Computed values

When C diffusion along the coincidence interface of Mo(001) with TiN(001) (surface cell ratio 8:9, misorientation 45°, ε1 = -0.7% and ε2 = -0.7% in TiN) is calculated with RPBE (remark: the same calculation in r2SCAN missed its lab check; an idealized interface), the excess energy of C on a substitutional site over the most favorable C configuration there is 1.30 eV and the energy of the C interstitial relative to the lowest-energy C configuration there is 0.00 eV.

We ran r2SCAN on C diffusion along the Σ19 (331)[1-10] symmetric tilt grain boundary in fcc Cu (remark: this method missed its lab check) and found that its excess energy of C on a substitutional site over the most favorable C configuration there is 1.18 eV and its energy of the C interstitial relative to the lowest-energy C configuration there is 0.00 eV.